Computed values

| Crystal | Space group | Functional | Stiffness coefficient c11 [GPa] | Stiffness coefficient c12 [GPa] | Stiffness coefficient c13 [GPa] | Stiffness coefficient c33 [GPa] | Stiffness coefficient c44 [GPa] | Stiffness coefficient c66 [GPa] |
|---|---|---|---|---|---|---|---|---|
| tetragonal Sc2AgGe2 | P4/mbm | r2SCAN meta-GGA | 155 | 67.4 | 67.5 | 158 | 73.0 | 64.4 |